DFT results

According to mBEEF, Zn2LaPtGa (I4mm) has a density of electronic states g(E) within roughly 0.2 eV on either side of the Fermi level of 0.597 states/eV per atom.
At the r2SCAN+D3(BJ) level, montroydite (HgO) (+2% biaxial strain in the (001) plane) shows a calculated minimum direct band gap of 1.950 eV.
At the r2SCAN level, Ir2Zr2Ca (Fmmm) shows a calculated energy gap of 0.00 eV.
At the rVV10 level, ZrMoGeS6 (P3m1) shows a min. optical phonon freq. at Γ (imag. as negative) of 28.38 cm-1.
At the rVV10 level, NbTeSe4 (C2/c) shows an atomic volume of 26.0 Å^3/atom.
According to PBEsol, spinel CdIn2O4 (Fd-3m) (-1.2% biaxial strain in the (111) plane) has an E(ε) − E(0) of 2.927 meV/atom and a mean in-plane stress σ_∥ (positive = tensile) of -2.844 GPa.
At the GW (G₀W₀@HSE06) level, SnIn2MgAs4 (I-42m) shows a calculated energy gap of 1.04 eV.
At the SOGGA level, AuCuPd2Ba4P4 (Imm2) shows an atomic volume of 23.2 Å^3/atom.
At the LDA level, VSe2 (R3m) shows an atomic volume of 18.6 Å^3/atom.
At the r2SCAN level, AlIn3P2AsSb (P1) shows a hole conductivity effective mass (directional harmonic mean) of 0.166 m₀, a highest Γ-point phonon frequency of the simulation cell of 404.3 cm-1 and an alloy formation enthalpy from the I-4 parent compounds In4P2AsSb and Al4P2AsSb of 2.467 meV/atom.
At the PBEsol level, CuCaGeSi2 (I4mm) shows a min. optical phonon freq. at Γ (imag. as negative) of 99.15 cm-1, a phonon resistivity ρ_ph perpendicular to c at T = 300 K of 12.28 μΩ cm, a phonon-limited resistivity along the c axis at 300 K of 53.82 μΩ cm, an electron-phonon mass enhancement parameter λ of 0.420 and an electron mean free path λ (300 K) of 11.20 nm.
At the r2SCAN level, CuCdBa (P-6m2) shows a phonon resistivity ρ_ph perpendicular to c at T = 300 K of 22.06 μΩ cm, a phonon-limited resistivity along the c axis at 300 K of 35.35 μΩ cm, an electron-phonon mass enhancement parameter λ of 0.466 and an electron mean free path λ (300 K) of 6.875 nm.